## TaMoS<sub>4</sub> (P-6m2, #187), strained +1.5% in shear between [1-100] and [11-20]
LDA results
electronic DOS in a window of about ±0.2 eV centered on the Fermi energy: 0.392 states/eV per atom
total energy per atom referenced to zero strain: 0.984 meV/atom
shear stress σ<sub>s</sub>: 1.199 GPa

## γ-MoNi<sub>3</sub>
GGA-PBE results
electronic DOS in a window of about ±0.2 eV centered on the Fermi energy: 0.791 states/eV per atom

## ScTi6Nb (P-6m2)
GGA-PBE results
electronic DOS in a window of about ±0.2 eV centered on the Fermi energy: 1.116 states/eV per atom

## RuCrCN (P6<sub>3</sub>mc, #186), pressurized to 5 GPa
GGA-PBEsol results
electronic DOS in a window of about ±0.2 eV centered on the Fermi energy: 0.659 states/eV per atom

## La<sub>2</sub>Au<sub>2</sub>SnAs (P-6m2, #187), -2% equibiaxial strain in (0001)
GGA-PBE results
electronic DOS in a window of about ±0.2 eV centered on the Fermi energy: 0.952 states/eV per atom
total energy per atom referenced to zero strain: 7.786 meV/atom
average of the two in-plane principal stresses (tension taken as positive): -2.374 GPa

## HfTaZr2Si4 (Pmmm), on the lattice of HfTaV2Si4
GGA-PBE results
electronic DOS in a window of about ±0.2 eV centered on the Fermi energy: 0.495 states/eV per atom

## CoPt2Ni (Pmmm)
GGA-PBEsol results
electronic DOS in a window of about ±0.2 eV centered on the Fermi energy: 1.173 states/eV per atom
mean Fermi velocity ⟨v<sub>F</sub>⟩: 3.031 10⁵ m/s
spin polarisation near the Fermi level: -55.85 %
largest on-site spin moment: 1.991 μ_B

## La2MnFeO6 (R-3)
rSCAN results
remark: not the ground state
electronic DOS in a window of about ±0.2 eV centered on the Fermi energy: 0.212 states/eV per atom
spin polarisation near the Fermi level: -100 %
largest on-site spin moment: 3.790 μ_B